{"formula": "ilmenite-type LiAsO₃", "case": "neutral Li-site vacancy, 40-atom cell, chemical potentials of the pure elements", "xc": "DFT-PBEsol", "remark": "doubtful: it includes the strain energy of another functional's geometry", "formation energy [eV]": 5.7}
{"formula": "Ba₂ZrMnO₆", "sg": "P4/mmm, tetragonal", "xc": "PW91", "remark": "not the ground state", "near-Fermi-level density of states (DOS, window half-width ≈ 0.4 eV) [states/eV per atom]": 0.124, "electron spin polarization in an energy window around E_F [%]": 72.71, "largest local magnetic moment (spin contribution) [μ_B]": 2.845}
{"formula": "Al", "sg": "Fm-3m", "case": "(111) surface, 9.2 Å film", "xc": "DFT-r2SCAN", "surface energy per unit area [J/m2]": 0.9, "experiment": "Al (fcc, Fm-3m): mean surface energy = 1.14 J/m²"}
{"formula": "Ag₂CuSn", "sg": "P2₁/m, monoclinic", "case": "(100) face, film 9.8 angstroms in thickness", "xc": "DFT-PBE", "near-Fermi-level density of states (DOS, window half-width ≈ 0.2 eV) [states/eV per atom]": 0.261}